r2SCAN+rVV10 predicts that MoMn₃As₃ (space group C2/m) has a magnetic moment of 1.03 μ_B/atom.

a learned potential, harmonic, on a structure that the potential relaxed and DFT didn't gives CsInTe₂ (space group C2/c) a lowest zone-center optical phonon frequency (MLIP, imaginary shown as negative) of 8 cm⁻¹, a ML-potential frequency of the top Gamma-point phonon excluding the LO shift of 193 cm⁻¹, a minimum phonon frequency over cell-doubling q-points with a machine-learned interatomic potential (negative values denote imaginary frequencies) of 3 cm⁻¹, a frequency of the most unstable phonon mode with a machine-learned interatomic potential (negative, or 0 if all modes are stable) of 0 cm⁻¹, a highest phonon wavenumber calculated with a machine-learning force field of 194 cm⁻¹ and a mean phonon frequency ⟨ω⟩ (MLIP) of 88 cm⁻¹.

r2SCAN gives CaPtGa2O5 (space group C2/m) a mass per unit volume of 7.33 g/cm³, a decomposition energy ΔEd (compound minus competing phases) of 119 meV atom⁻¹ and a cohesive energy per atom of 4.99 eV atom⁻¹.

r2SCAN predicts that Cs₂KCoH₆ (space group Fm3̄m) has an enthalpy of formation of -0.27 eV atom⁻¹.